First-principles data

InN, (110) slab, slab thickness of about 8 Å
functional: DFT-PBEsol
work function φ: 4.51 eV